Simulation summary

We ran PET-OMAD-S (machine-learned potential) on CsCdBiBr6 [P312] and found that its bulk modulus is 12 GPa. When CeZrSbO₆ [P312] is calculated with SevenNet-l3i5 (machine-learned potential), the bulk modulus is 111 GPa. We ran MACE-MPA-0 (machine-learned potential) on NaLaPb₂O₆ [P4/mmm] and found that its bulk modulus is 120 GPa. When CsSnSb [P6₃mc] is calculated with DFT (PBEsol), the bulk modulus is 23 GPa. We ran DFT (PBEsol) on RbK₄CuBi₂ [R-3m] and found that its bulk modulus is 15 GPa. We ran PET-OMat-S (machine-learned potential) on TiWO5 [Cm] and found that its bulk modulus is 157 GPa. When ZrMn₆GaPb₅ [P-6m2] is calculated with SevenNet-0 (machine-learned potential) (remark: not the ground state), the bulk modulus is 65 GPa. When PtAg₅ [C2/m] is calculated with SevenNet-0 (machine-learned potential), the bulk modulus is 107 GPa. We ran DFT (PBEsol) on Sc2Co3In [P63/mmc] and found that its bulk modulus is 126 GPa. When Ti2Mn2Ir2GaAl [P-4m2] is calculated with r2SCAN meta-GGA (remark: doubtful), the bulk modulus is 145 GPa. When Ba₃Ag₂Sb₄ [C2/m] is calculated with DFT (PBEsol), the bulk modulus is 39 GPa. When Ag₂TiCl₆ [R-3] is calculated with r2SCAN+D3(BJ), the bulk modulus is 27 GPa. When BaSr₄Mg₄ [I4/mmm] is calculated with SevenNet-l3i5 (machine-learned potential) (remark: doubtful: it relaxed to a cell whose proportions differ from the given one's by over 8%), the bulk modulus is 16 GPa. We ran MACE-MPA-0 (machine-learned potential) on Zr₆GeBi₂ [P-62m] (ordered P-62m structure with 42% unlike-atom pairs) and found that its bulk modulus is 107 GPa. When Ir₃GaC [Pm-3m] is calculated with HSE06 hybrid DFT, the bulk modulus is 291 GPa. We ran r2SCAN+rVV10 on InSc3STe5 [Cm] and found that its bulk modulus is 28 GPa. We ran MACE-MPA-0 (machine-learned potential) on CaIrCoSi₂ [F222] (F222-ordered) and found that its bulk modulus is 114 GPa. When Ta₄Mo₂C₃ [P3m1] is calculated with r2SCAN meta-GGA, the bulk modulus is 274 GPa. When Mo₄Ag₃ [Fmmm] is calculated with EAM (force field) (remark: doubtful: it relaxed to a cell whose proportions differ from the given one's by over 8%), the bulk modulus is 166 GPa. When YHfTaO₆ [P-31c] is calculated with r2SCAN meta-GGA, the bulk modulus is 164 GPa. When Co₂NiAl₄ [R-3m] is calculated with DFT (PBEsol), the bulk modulus is 156 GPa. When P [Pm-3m] is calculated with DFT-LDA, the bulk modulus is 124 GPa. In experiments on P (Pm-3m), the bulk modulus is 95 GPa (simple cubic, powder, high-pressure phase, extrapolated to zero pressure, diamond anvil XRD). When Cu is calculated with BEEF-vdW, the bulk modulus is 122 GPa. When it is measured, the bulk modulus is 140 GPa (fcc). We ran PET-MAD-S 1.6 (machine-learned potential) on In₅Ga₃N₄As₄ [R3m] and found that its bulk modulus is 87 GPa. We ran CHGNet 0.3.0 (machine-learned potential) on NiGaPb₂O₆ [R3] and found that its bulk modulus is 88 GPa. When WCr₂PtC [P4/mmm] (lattice fixed to that of WCr₂PtN) is calculated with r2SCAN meta-GGA, the bulk modulus is 235 GPa. When SiS₂ [P4₂/nmc] (lattice fixed to that of GeS₂) is calculated with MACE-MPA-0+D3(BJ) (machine-learned potential) (remark: doubtful: a control may not isolate what it is meant to, or may not be quite as described), the bulk modulus is 18 GPa. When Pb₃Ge₅ [R3m] is calculated with MACE-MPA-0 (machine-learned potential), the bulk modulus is 39 GPa. When Lu3Ru2Zn4 [C2/m] is calculated with r2SCAN meta-GGA, the bulk modulus is 95 GPa. We ran SevenNet-0 (machine-learned potential) on TiVMn₄ [P-3m1] and found that its bulk modulus is 229 GPa. When V₃MnGa₂C₂ [P-3m1] (ordered P-3m1 structure with 17% unlike-atom pairs) is calculated with PET-OMat-S (machine-learned potential), the bulk modulus is 159 GPa. When YbLa₂O₄I [P4/mmm] is calculated with DFT (PBEsol), the bulk modulus is 56 GPa.